Computed values

Crystal & System & Theory & Remark & Result \\
\hline
aqueous cleavage of the Si-H bond of Si(OSiH3)(SiH3)(OH)-H (a cluster model of silicon with oxygen) by OH⁻ & with 3 extra explicit water molecules and 1 M etchant, via an associative route other than the lowest route identified & ωB97M-V/SMD//B3LYP-D4 & this method missed its lab check & Gibbs energy barrier at 25 °C (largest rise from the reactants or any minimum reached first) 45.0 kJ/mol \\
Ge–Si bond cleavage in Ge(OH)2F-SiH3 (a cluster model of SiGe) by OH⁻ in aqueous solution & 3 added explicit waters, c(etchant) = 1 mol/L, along the associative path & PBE0-D3(BJ)/SMD//B3LYP-D4 & this method missed its lab check; ωB97M-V's barriers for Ge and SiGe are far above those from measured etch rates & Gibbs energy barrier at 25 °C (largest rise from the reactants or any minimum reached first) 108.6 kJ/mol; log10 of the Eyring rate per bond in s⁻¹ (25 °C, 1 mol/L of etchant) -6.2 \\
the aqueous cleavage of the Si-O bond of Si(OH)-O at a corner of the prism Si6O9, on the edge between its two triangles, whose other corners bear H (a cluster model of SiO2) by OH⁻ & 3 further explicit waters, etchant at 1 mol/L, associative path & r2SCAN-D4/SMD//B3LYP-D4 & this method missed its lab check & Gibbs energy barrier at 25 °C (largest rise from the reactants or any minimum reached first) 65.5 kJ/mol; log10 of the Eyring rate per bond in s⁻¹ (25 °C, 1 mol/L of etchant) 1.3 \\
Si nitride Si-N scission by H2SO4 (Si(NH2)3-NH2 cluster, aqueous phase) & explicit solvation by 3 extra waters, 1 molar etchant in preassociated form, associative channel & LC-ωPBE-D3(BJ)/SMD//B3LYP-D4 & this method missed its lab check; ωB97M-V's Si-N barriers are far below those from measured etch rates & Gibbs energy barrier at 25 °C (largest rise from the reactants or any minimum reached first, even off the path) 48.6 kJ/mol; log10 of the Eyring rate per bond in s⁻¹ (25 °C, 1 mol/L of preassociated etchant) 4.3 \\
aqueous-phase reaction of H2O with GeH(OH)2-GeH3 (Ge cluster model) that breaks the Ge-Ge bond & microsolvated by 3 additional waters, in pure water, direct adduct-free channel & r2SCAN-D4/SMD//B3LYP-D4 & this method missed its lab check; ωB97M-V's barriers for Ge and SiGe are far above those from measured etch rates & Gibbs energy barrier at 25 °C (largest rise from the reactants or any minimum reached first) 132.5 kJ/mol; log10 of the Eyring rate per bond in s⁻¹ (25 °C, in pure water) -10.4 \\
cleavage of the Si-N bond in Si(NH2)2(OH)-NHSiH3 (a Si3N4 model cluster) by aqueous F⁻ & with 3 extra explicit water molecules and 1 M etchant, via an associative route other than the lowest route identified & r2SCAN-D4/SMD//B3LYP-D4 & this method missed its lab check; ωB97M-V's Si-N barriers are far below those from measured etch rates & Gibbs energy barrier at 25 °C (largest rise from the reactants or any minimum reached first) 61.1 kJ/mol \\
the aqueous cleavage of the Si-Si bond of Si(SiH3)F2-SiH3 (a cluster model of silicon) by two HF & 3 further explicit waters, etchant at 1 mol/L, its parts already together, associative path & LC-ωPBE-D3(BJ)/SMD//B3LYP-D4 & this method missed its lab check & Gibbs energy barrier at 25 °C (largest rise from the reactants or any minimum reached first) 107.8 kJ/mol; log10 of the Eyring rate per bond in s⁻¹ (25 °C, 1 mol/L of preassociated etchant) -6.1 \\
the aqueous cleavage of the Si-O bond of Si(CH3)2(OH)-OSi(OH)3 (a cluster model of a low-k organosilicate) by water & 3 further explicit waters, in pure water, an alternative to the lowest path found, associative path & ωB97M-V/C-PCM//B3LYP-D4 & this method missed its lab check & Gibbs energy barrier at 25 °C (largest rise from the reactants or any minimum reached first) 142.9 kJ/mol \\
B-O bond-breaking reaction of water with the borosilicate glass model BF2-OSi(OH)3 in aqueous solution & associative route in pure H₂O, 3 explicit waters in addition to the reactants & PBE0-D3(BJ)/SMD//B3LYP-D4 & this method missed its lab check & Gibbs energy barrier at 25 °C (largest rise from the reactants or any minimum reached first) 48.7 kJ/mol; log10 of the Eyring rate per bond in s⁻¹ (25 °C, in pure water) 4.3 \\
the aqueous cleavage of the Si-Si bond of Si(SiH3)(OH)2-SiH3 (a cluster model of silicon) by HO2⁻ (keeping its O-O bond) & 3 further explicit waters, etchant at 1 mol/L, an alternative to the lowest path found, associative path & LC-ωPBE-D3(BJ)/SMD//B3LYP-D4 & this method missed its lab check & Gibbs energy barrier at 25 °C (largest rise from the reactants or any minimum reached first) 47.2 kJ/mol \\
aqueous acid attack by H3O⁺ on cluster-modeled InP (InCl2(H2O)-PH2) with hydrolytic In-P bond rupture & explicit solvation by 3 extra waters, 1 molar etchant, hydrolytic mechanism & ωB97M-V/SMD//B3LYP-D4 & this method missed its lab check; the metal has fewer neighbors than in many solids, so may react far more easily than its film; the metal may hold too few waters; ωB97M-V's barriers on metals are below measured ones & Gibbs energy barrier at 25 °C (largest rise from the reactants or any minimum reached first) 78.7 kJ/mol; log10 of the Eyring rate per bond in s⁻¹ (25 °C, 1 mol/L of etchant) -1.0 \\
aqueous cleavage of the Si-Si bond of SiH(OSiH3)2-SiH3 (a cluster model of silicon's native oxide) by water & microsolvated by 3 additional waters, in pure water, associative channel, not the lowest located & r2SCAN-D4/SMD//B3LYP-D4 & this method missed its lab check & Gibbs energy barrier at 25 °C (largest rise from the reactants or any minimum reached first) 94.8 kJ/mol \\
the aqueous oxidation of the Ge-H bond of Ge(GeH3)3-H (a cluster model of germanium) by HO2⁻ & 3 further explicit waters, etchant at 1 mol/L, one-step oxidation & LC-ωPBE-D3(BJ)/SMD//B3LYP-D4 & this method missed its lab check; ωB97M-V's barriers for Ge and SiGe are far above those from measured etch rates & Gibbs energy barrier at 25 °C (largest rise from the reactants or any minimum reached first) 151.0 kJ/mol; log10 of the Eyring rate per bond in s⁻¹ (25 °C, 1 mol/L of etchant) -13.7 \\
water attack facilitated by HF(aq) on the SiN_x model cluster Si(OH)3-NH2 with rupture of the Si–N bond & with 3 extra explicit water molecules and 1 M etchant, via an associative route other than the lowest route identified & LC-ωPBE-D3(BJ)/SMD//B3LYP-D4 & this method missed its lab check; ωB97M-V's Si-N barriers are far below those from measured etch rates & Gibbs energy barrier at 25 °C (largest rise from the reactants or any minimum reached first) 52.8 kJ/mol \\
the aqueous cleavage of the Si-O bond of Si(OH)2-O in the ring Si(OH)2O(SiH2O)2 (a cluster model of strained SiO2) by HF & 3 further explicit waters, etchant at 1 mol/L, associative path & ωB97M-V/SMD//B3LYP-D4 & this method missed its lab check & Gibbs energy barrier at 25 °C (largest rise from the reactants or any minimum reached first) 52.4 kJ/mol; log10 of the Eyring rate per bond in s⁻¹ (25 °C, 1 mol/L of etchant) 3.6; log10 of the second-order Eyring rate constant per bond in L mol⁻¹ s⁻¹ (25 °C, dilute limit) 3.6 \\
reaction GeH(SiH3)F-H + F⁻ (Ge-H cleavage, aqueous, SiGe cluster model) & 3 added explicit waters, c(etchant) = 1 mol/L, along the associative path & LC-ωPBE-D3(BJ)/SMD//B3LYP-D4 & this method missed its lab check; ωB97M-V's barriers for Ge and SiGe are far above those from measured etch rates & Gibbs energy barrier at 25 °C (largest rise from the reactants or any minimum reached first) 147.6 kJ/mol; log10 of the Eyring rate per bond in s⁻¹ (25 °C, 1 mol/L of etchant) -13.1 \\
the aqueous cleavage of the Si-O bond of SiF3-OSi(CH3)3 (a cluster model of a silylated oxide or low-k film) by acid hydrolysis with H3O⁺ & 3 further explicit waters, etchant at 1 mol/L, associative path & ωB97M-V/C-PCM//B3LYP-D4 & this method missed its lab check & Gibbs energy barrier at 25 °C (largest rise from the reactants or any minimum reached first) 92.3 kJ/mol; log10 of the Eyring rate per bond in s⁻¹ (25 °C, 1 mol/L of etchant) -3.4 \\
reaction of Si(OH)3-SiH3 (a silicon cluster model) with H3O⁺ in water that hydrolyzes the Si–Si bond & 3 added explicit waters, c(etchant) = 1 mol/L, along the associative path & ωB97M-V/SMD//B3LYP-D4 & this method missed its lab check; probably too high, as the hydronium must stay beside the bond & Gibbs energy barrier at 25 °C (largest rise from the reactants or any minimum reached first) 139.3 kJ/mol; log10 of the Eyring rate per bond in s⁻¹ (25 °C, 1 mol/L of etchant) -11.6; log10 of the second-order Eyring rate constant per bond in L mol⁻¹ s⁻¹ (25 °C, dilute limit) -11.6 \\
the aqueous cleavage of the Ge-Si bond of GeH2(SiH3)-SiH3 (a cluster model of SiGe) by HF2⁻ & 3 further explicit waters, etchant at 1 mol/L, direct path with no adduct & PBE0-D3(BJ)/SMD//B3LYP-D4 & this method missed its lab check; ωB97M-V's barriers for Ge and SiGe are far above those from measured etch rates & Gibbs energy barrier at 25 °C (largest rise from the reactants or any minimum reached first) 165.5 kJ/mol; log10 of the Eyring rate per bond in s⁻¹ (25 °C, 1 mol/L of etchant) -16.2 \\
Si nitride Si-N scission by H3PO4 (Si(NH2)3-NHSi(OH)3 cluster, aqueous phase) & 3 added explicit waters, c(etchant) = 1 mol/L, along the associative path & r2SCAN-D4/SMD//B3LYP-D4 & this method missed its lab check; probably overstates the barrier, as another protonated group would leave first; ωB97M-V's Si-N barriers are far below those from measured etch rates & Gibbs energy barrier at 25 °C (largest rise from the reactants or any minimum reached first) 45.9 kJ/mol; log10 of the Eyring rate per bond in s⁻¹ (25 °C, 1 mol/L of etchant) 4.8 \\
H3O⁺-assisted aqueous reaction of HF with the low-k SiOCH model cluster Si(CH3)(OH)2-OSi(OH)3 that breaks the Si–O bond & explicit solvation by 3 extra waters, 1 molar etchant in preassociated form, associative channel & ωB97M-V/C-PCM//B3LYP-D4 & this method missed its lab check & Gibbs energy barrier at 25 °C (largest rise from the reactants or any minimum reached first) 49.2 kJ/mol; log10 of the Eyring rate per bond in s⁻¹ (25 °C, 1 mol/L of preassociated etchant) 4.2 \\
the aqueous cleavage of the Al-O bond of AlF2(H2O)-OAl(OH)2(H2O) (a cluster model of Al2O3) by HF2⁻ & 3 further explicit waters, etchant at 1 mol/L, a path on which the metal first binds the new group & ωB97M-V/SMD//B3LYP-D4 & this method missed its lab check; the metal has fewer neighbors than in many solids, so may react far more easily than its film; the metal may hold too few waters; ωB97M-V's barriers on metals are below measured ones; forms with a further bridge, which can be much lower, were left out & Gibbs energy barrier at 25 °C (largest rise from the reactants or any minimum reached first) 28.9 kJ/mol; log10 of the Eyring rate per bond in s⁻¹ (25 °C, 1 mol/L of etchant) 7.7 \\
Si-O hydrolysis aided by H2PO4⁻ (aqueous, SiO2 modeled as the cluster SiF3-OSiH3) & 3 added explicit waters, c(etchant) = 1 mol/L, along the associative path & ωB97M-V/C-PCM//B3LYP-D4 & this method missed its lab check & Gibbs energy barrier at 25 °C (largest rise from the reactants or any minimum reached first, even off the path) 53.3 kJ/mol; log10 of the Eyring rate per bond in s⁻¹ (25 °C, 1 mol/L of etchant) 3.5 \\
splitting of Si(OH)3-OGe(OH)3 (model cluster for the oxide of SiGe) at its Si–O bond with OH⁻ as the etchant in aqueous medium & 3 added explicit waters, c(etchant) = 1 mol/L, along the associative path & ωB97M-V/SMD//B3LYP-D4 & this method missed its lab check & Gibbs energy barrier at 25 °C (largest rise from the reactants or any minimum reached first) 48.3 kJ/mol; log10 of the Eyring rate per bond in s⁻¹ (25 °C, 1 mol/L of etchant) 4.3; log10 of the second-order Eyring rate constant per bond in L mol⁻¹ s⁻¹ (25 °C, dilute limit) 8.8 \\